Simulation summary

r²SCAN+rVV10 run on monoclinic P21/c phase of HfO2 with 6.25% substitutional Mo on the cation sublattice, compensated by vacancies on 3.12% of the same sublattice, stress-free, Hf29Mo2O64 SQS supercell, one configuration finished: Z*(Mo), mean = 6.15 e, Z*(Hf), mean = 5.20 e, Z*(O), mean = -2.55 e